{"compound": "Ge2STe3", "space_group": "Cm", "system": "+1.6% biaxial strain in the (001) plane, other dimensions held", "method": "HISS", "remark": "doubtful: a control may not isolate what it is meant to, or may not be quite as described", "calculated minimum direct band gap [eV]": 1.196}
{"compound": "Mg₃Zn₃S₂TeSe₃", "space_group": "Cm", "method": "PET-MAD-S 1.6 (machine-learned potential)", "average volume per atom [Å³/atom]": 24.3}
{"compound": "Cs₃PO₂S₂", "space_group": "Imm2", "method": "PBEsol", "calculated minimum direct band gap [eV]": 3.048}
{"compound": "VPt", "space_group": "P2₁/m", "method": "MN12-L", "electronic density of states near the Fermi level (within about 0.2 eV) [states/eV per atom]": 1.019, "mean carrier speed at the Fermi energy [10⁵ m/s]": 3.401}
{"compound": "NbWRuC", "space_group": "P6̄m2", "method": "r2SCAN", "E_form [eV atom⁻¹]": -0.19}
{"compound": "SrHfF6", "space_group": "R-3m", "method": "r²SCAN+D3(BJ)-ATM", "calculated minimum direct band gap [eV]": 7.599}
{"compound": "Co₄NiPtGa₆", "space_group": "I4/mmm", "system": "at a pressure of 15 GPa", "method": "HSE06", "average volume per atom [Å³/atom]": 11.4}
{"compound": "ordered Mg₀.₇₅Zn₀.₂₅O", "space_group": "P3m1", "method": "PBEsol", "calculated bandgap [eV]": 2.07}
{"compound": "BaNiZnF6", "space_group": "P312", "method": "PBEsol", "net magnetization [μB per atom]": 0.22}
{"compound": "Cd₃BeS₂Se₂", "space_group": "R3m", "method": "r²SCAN+D3(BJ)-ATM", "me* [mₑ]": 0.16}
{"compound": "Cs₂KCo₃Se₆", "space_group": "C2/m", "system": "ε_biax = +1.2% in the (100) plane", "method": "PBEsol", "average volume per atom [Å³/atom]": 22.3}
{"compound": "BaCa₈As₆", "space_group": "R3̄", "method": "PBEsol", "calculated minimum direct band gap [eV]": 1.549}